Within HSE06 hybrid DFT, the (110) tetragonal NTa surface (I41md) (13.3 Å film) is found to have a γ_surf of 3.29 J/m2. the (110) cubic CsLiO4Se surface (F-43m) (14.4 Å film) was studied in HSE06 hybrid DFT, where its γ_surf equals 0.27 J/m2. Within HSE06 hybrid DFT, the (100) surface of YCoSb2 (P4/nmm) (8.5 Å film) (remark: doubtful: it includes the strain energy of another functional's geometry) is found to have a γ_surf of 0.94 J/m2. the (11-20) trigonal CoCuIn3 surface (P3m1) (8.8 Å film) was studied in vdW-DF3-opt1 (remark: doubtful: it includes the strain energy of another functional's geometry), where its γ_surf equals 1.05 J/m2. the (100) tetragonal Co2Ge2Zr surface (I4/mmm) (5.7 Å film) was studied in GGA-PBEsol, where its γ_surf equals 2.37 J/m2. Within rVV10, the (101) tetragonal Mo5W2 surface (I4/mmm) (9.3 Å film) (remark: doubtful: it includes the strain energy of another functional's geometry) is found to have a γ_surf of 3.72 J/m2. Within r²SCAN+SOC, the (010) orthorhombic Al5Ru6Ti surface (Cmmm) (6.3 Å film) (remark: doubtful: it includes the strain energy of another functional's geometry) is found to have a γ_surf of 2.41 J/m2. Within HSE06 hybrid DFT, the (11-20) rhombohedral HgS2Te3Zn4 surface (R3m) (8.3 Å film) (remark: doubtful: it includes the strain energy of another functional's geometry) is found to have a γ_surf of 0.11 J/m2. the (010) orthorhombic Hf3In2PdPt2Zn surface (Amm2) (6.4 Å film) was studied in HSE03 (remark: doubtful: it includes the strain energy of another functional's geometry), where its γ_surf equals 1.80 J/m2. Within r²SCAN+rVV10, the (100) orthorhombic HfMoO4 surface (Cmmm) (13.4 Å film) (remark: doubtful: it includes the strain energy of another functional's geometry) is found to have a γ_surf of 1.42 J/m2. The (100) surface of BaPd2Sb2 (P4/nmm) (9.4 Å film) was studied in HSE06 hybrid DFT (remark: doubtful: it includes the strain energy of another functional's geometry), where its γ_surf equals 0.65 J/m2. Within PBEsol+D3(BJ), the (0001) hexagonal AsLi3 surface (P63/mmc) (15.6 Å film) is found to have a γ_surf of 0.89 J/m2.